DFT-r2SCAN predicts that LaCoAs2 in P4/nmm, tetragonal has a La 5d orbital occupancy per atom of 2.2, a La 4f orbital occupancy per atom of 0.2, a centre of gravity of the occupied La 4f states with respect to the Fermi energy of -1.88 eV, a Co 3d orbital occupancy per atom of 7.9, a centre of gravity of the occupied Co 3d states with respect to the Fermi energy of -2.03 eV and an As 4s orbital occupancy per atom of 1.6.
DFT-r2SCAN predicts that La3Pd2Sn2 in Pbcm has a La 5d orbital occupancy per atom of 2.1, a centre of gravity of the occupied La 5d states with respect to the Fermi energy of -2.05 eV, a La 4f orbital occupancy per atom of 0.2, a centre of gravity of the occupied La 4f states with respect to the Fermi energy of -1.63 eV, a Pd 4d orbital occupancy per atom of 9.3 and a centre of gravity of the occupied Pd 4d states with respect to the Fermi energy of -3.36 eV.
DFT-r2SCAN predicts that HfZrNiP in P2_1/m, monoclinic has a Hf 5d orbital occupancy per atom of 3.2, a centre of gravity of the occupied Hf 5d states with respect to the Fermi energy of -2.42 eV, a Zr 4d orbital occupancy per atom of 3.1, a centre of gravity of the occupied Zr 4d states with respect to the Fermi energy of -2.16 eV, a Ni 3d orbital occupancy per atom of 8.8 and a centre of gravity of the occupied Ni 3d states with respect to the Fermi energy of -2.43 eV.
r2SCAN+U gives CaFePuO6 in P-31c, trigonal a Fe 3d orbital occupancy per atom of 5.6, a Fe 3d-band center vs. VBM (occupied states) of -5.60 eV, a Pu 6d orbital occupancy per atom of 1.6, a Pu 6d-band center vs. VBM (occupied states) of -3.79 eV, a Pu 5f orbital occupancy per atom of 4.7 and a Pu 5f-band center vs. VBM (occupied states) of -2.14 eV.
DFT-r2SCAN predicts that BaAu4Al8Si in I4/mmm, tetragonal has a Si 3p orbital occupancy per atom of 3.4 and a centre of gravity of the occupied Si 3p states with respect to the Fermi energy of -2.92 eV.
DFT-r2SCAN gives YPd6Cu6 in Immm, orthorhombic an Y 4d orbital occupancy per atom of 1.9, a centre of gravity of the occupied Y 4d states with respect to the Fermi energy of -3.11 eV, a Pd 4d orbital occupancy per atom of 9.4, a centre of gravity of the occupied Pd 4d states with respect to the Fermi energy of -2.76 eV, a Cu 3d orbital occupancy per atom of 9.8 and a centre of gravity of the occupied Cu 3d states with respect to the Fermi energy of -2.70 eV.
DFT-r2SCAN predicts that LaIrAl4 in Cmcm, orthorhombic has an Al 3p orbital occupancy per atom of 2.0 and a centre of gravity of the occupied Al 3p states with respect to the Fermi energy of -3.21 eV.
DFT-r2SCAN gives Nb12MoSn3 in Pmmm, orthorhombic a Nb 4d orbital occupancy per atom of 4.3, a centre of gravity of the occupied Nb 4d states with respect to the Fermi energy of -1.88 eV, a Mo 4d orbital occupancy per atom of 5.2, a centre of gravity of the occupied Mo 4d states with respect to the Fermi energy of -2.00 eV, a Sn 5s orbital occupancy per atom of 1.2 and a centre of gravity of the occupied Sn 5s states with respect to the Fermi energy of -8.43 eV.
DFT-r2SCAN predicts that Ba4ErRu3O12 in Cm, monoclinic has an O 2p orbital occupancy per atom of 5.0 and an O 2p-band center vs. VBM (occupied states) of -3.67 eV.
DFT-r2SCAN gives Ti5ZnAl2 in I4/mmm, tetragonal a Ti 3d orbital occupancy per atom of 3.0, a centre of gravity of the occupied Ti 3d states with respect to the Fermi energy of -1.27 eV, a Zn 3d orbital occupancy per atom of 9.9, a centre of gravity of the occupied Zn 3d states with respect to the Fermi energy of -7.00 eV, an Al 3p orbital occupancy per atom of 2.5 and a centre of gravity of the occupied Al 3p states with respect to the Fermi energy of -3.06 eV.
DFT-r2SCAN predicts that Zr5Ge3N in P6_3/mcm, hexagonal has a Zr 4d orbital occupancy per atom of 3.0, a centre of gravity of the occupied Zr 4d states with respect to the Fermi energy of -2.30 eV, a Ge 4s orbital occupancy per atom of 1.3, a centre of gravity of the occupied Ge 4s states with respect to the Fermi energy of -8.95 eV, a Ge 4p orbital occupancy per atom of 3.0 and a centre of gravity of the occupied Ge 4p states with respect to the Fermi energy of -2.80 eV.
DFT-r2SCAN gives Pt2NbGa in P6_3/mmc, hexagonal a Ga 4p orbital occupancy per atom of 2.4 and a centre of gravity of the occupied Ga 4p states with respect to the Fermi energy of -4.41 eV.